HSE06-D3(BJ)//r2SCAN+rVV10 gives the reaction O-H* + TaCl5 → O-TaCl4* + HCl (first ligand exchange) on a-HfO2 surface, OH coverage 6.7 nm⁻² (surface cell area 1.19 nm²) (remark: r2SCAN+rVV10 missed its lab check on barriers; a higher saddle may lie on the way; one patch of a glass that a learned potential made; the saddle covers only a later part of the step; the saddle may be that of another motion) an activation barrier (largest rise from a minimum to a saddle) of 0.61 eV, a transition-state energy (relative to the separated reactants) of -2.10 eV and an overall barrier (largest rise from any state to a later one, desorption included) of 0.61 eV.

HSE06-D3(BJ)//r2SCAN+rVV10 gives the reaction BCl3(g) → BCl2* + Cl* (dissociative adsorption) at the two atoms of one dimer (bare Ge and bare Ge) on chlorine-passivated (2×1) reconstruction of the germanium (001) surface, outside the reaction site (surface cell area 2.56 nm²) (remark: r2SCAN+rVV10 missed its lab check on barriers; a barrierless path may exist) an activation barrier (from the adsorbed state) of 0.12 eV, a transition-state energy (relative to the separated reactants) of -0.52 eV, a reverse barrier of 0.76 eV and an overall barrier (largest rise from any state to a later one) of 0.12 eV.

ωB97M-V//r2SCAN+rVV10 gives the etch step H(g) → H (on its neighbour O), with none of the surface's bonds parted, though O-Si is stretched to 2.3 Å (the first reaction of H• near the Si-O back bond of (*O)2(*S)SiF; S in place of one of the site's O neighbours) on hydroxylated α-cristobalite SiO2(101) surface with a single-silanol density of 4.9 OH/nm² (surface unit cell of 1.63 nm²) (remark: r2SCAN+rVV10 missed its lab check on barriers; another bond may react more easily; semilocal DFT tends to lower or remove radicals' barriers) an activation barrier (from the adsorbed state) of 1.73 eV, a transition-state energy (relative to the separated reactants) of 1.77 eV, a reverse barrier of 0.89 eV and an overall barrier (largest rise from any state to a later one) of 1.77 eV.

RPBE//r2SCAN+rVV10 predicts that the etch step (*Si)2CF2 → the surface without it + CF2(g) (CF2 leaving; once the site has reacted with 1 F2; C in place of the reacting Si atom) on Si(100)-(2×1), with one F on each dimer atom (1.18 nm² cell) (remark: r2SCAN+rVV10 missed its lab check on barriers; no saddle was found) has an activation barrier of 2.48 eV.

RPBE//r2SCAN+rVV10 gives the reaction N-H* + N-Al(NH2)2* → (N)2Al(NH2)* + NH3 (condensation; following N-H* + AlMe3 → N-AlMe2* + CH4 and then N-AlMe2* + NH3 → N-AlMe(NH2)* + CH4 and then N-AlMe(NH2)* + NH3 → N-Al(NH2)2* + CH4; the grafted Al is bonded to one N and two NH2 of the surface) on β-Si3N4(0001) with 6.0 NH2 and 6.0 NH per nm² (1.50 nm² cell) (remark: not checked against measurements) an activation barrier of 0.65 eV and a reverse barrier (from the adsorbed products) of 0.06 eV.

HSE06-D3(BJ)//r2SCAN+rVV10 with a ωB97M-V cluster correction predicts that the reaction PH2* → PH* + H* (decomposition of an adsorbed fragment; the group's H moves to a surface C atom that is two bonds from its site) at two neighbouring top atoms (C-PH2 and bare C) on otherwise H-covered diamond(111) (0.88 nm² cell) (remark: r2SCAN+rVV10 missed its lab check on barriers) has an activation barrier of 0.46 eV and a reverse barrier of 1.35 eV.

RPBE//r2SCAN+rVV10 predicts that the etch step Br2(g) → Br (on 1 O) + Br (on 1 Ti) (Br2 breaking its Br-Br bond) on TiO2 termination of the clean tetragonal SrTiO3(001) surface (surface unit cell of 1.21 nm²) (remark: not checked against measurements; a lower path may exist) has an activation barrier (from the adsorbed state) of 0.53 eV, a transition-state energy (relative to the separated reactants) of 0.34 eV and a reverse barrier of 0.23 eV.

RPBE//r2SCAN+rVV10 gives the reaction Si-H* + SiH2(NEt2)2 → Si-SiH2(NEt2)* + HNEt2 (ligand exchange on a hydrogen-ended surface) on Si0.5Ge0.5(100)-(2×1), with one H on each dimer atom (1.22 nm² cell) (remark: not checked against measurements; a higher saddle may lie on the way; a lower path may exist; one random arrangement of the alloy; the saddle covers only part of the step) an activation barrier (from the adsorbed state) of 0.97 eV, a transition-state energy (relative to the separated reactants) of 1.47 eV and an overall barrier (largest rise from any state to a later one, desorption included) of 1.47 eV.

rev-vdW-DF2//r2SCAN+rVV10 predicts that the reaction O-H* + Si2Cl6 → O-Si(SiCl3)Cl2* + HCl (first ligand exchange; SiCl3 = trichlorosilyl) on AlN(10-10) with OH on every surface Al and H on every surface N, one per atom (surface cell area 0.93 nm²) (remark: r2SCAN+rVV10 missed its lab check on barriers; a barrierless path may exist; a lower path may exist) has an activation barrier (from the adsorbed state) of 0.37 eV, a transition-state energy (relative to the separated reactants) of -0.15 eV, a reverse barrier (from an intermediate) of 1.00 eV and an overall barrier (largest rise from any state to a later one, desorption included) of 0.45 eV.

r2SCAN+rVV10 gives the reaction O-InCl2* + H2O → O-InCl(OH)* + HCl (co-reactant's ligand exchange; following O-H* + InCl3 → O-InCl2* + HCl; the grafted In is bonded to one O and one OH of the surface) on hydroxylated In2O3 (bixbyite) (111), 3.4 bridging OH/nm^2 (surface cell area 1.78 nm²) (remark: this method missed its lab check on barriers; a higher saddle may lie on the way; the saddle may be that of another motion) an activation barrier (from the adsorbed state) of 1.75 eV, a transition-state energy (relative to the separated reactants) of 0.58 eV, a reverse barrier (from an intermediate) of 0.15 eV and an overall barrier (largest rise from any state to a later one, desorption included) of 2.05 eV.

RPBE//r2SCAN+rVV10 gives the reaction F* + H* → HF(g) (recombinative desorption) at neighbouring atoms of two dimers in one row (Ge-F and Sn-H) on otherwise clean Ge(001)-2×1 (2.56 nm² cell) (remark: r2SCAN+rVV10 missed its lab check on barriers) an activation barrier of 1.20 eV and a reverse barrier (from the adsorbed products) of 0.74 eV.

rev-vdW-DF2//r2SCAN+rVV10 gives the reaction O-H* + GeCl4 → O-GeCl3* + HCl (first ligand exchange) on hydroxylated α-Al2O3(0001), with 15.3 bridging OH per nm² (1.37 nm² cell) (remark: r2SCAN+rVV10 missed its lab check on barriers) an activation barrier (from the adsorbed state) of 0.53 eV, a transition-state energy (relative to the separated reactants) of 0.08 eV and an overall barrier (largest rise from any state to a later one, desorption included) of 0.61 eV.